r2SCAN run on PdBiAs (space group P213) finished: unit cell dimension a = 6.405 Å, ρ = 9.868 g/cc, average distance from each atom to its closest neighbor = 2.622 Å, minimum nearest-neighbour distance = 2.553 Å
r2SCAN run on LaBaS2F (space group P4/nmm, no. 129) finished: unit cell dimension a = 4.231 Å, lattice constant c = 14.61 Å, ρ = 4.561 g/cc, average distance from each atom to its closest neighbor = 2.695 Å, minimum nearest-neighbour distance = 2.597 Å
r2SCAN run on B2 AlIr, Ir-site Ni, site fraction 1/16 finished: unit cell dimension a = 2.987 Å, ⟨d⟩ from the doped site to its 8 NNs = 2.535 Å, relative change in mean atomic volume = -0.603 %
r2SCAN run on BiYNa2Te4 (space group P2/m, no. 10), Bi-site Pb, site fraction 1/4 finished: unit cell dimension a = 7.756 Å, cell parameter along the b axis = 4.444 Å, lattice constant c = 7.950 Å, ⟨d⟩ from the doped site to its 6 NNs = 3.187 Å, relative change in mean atomic volume = 0.032 %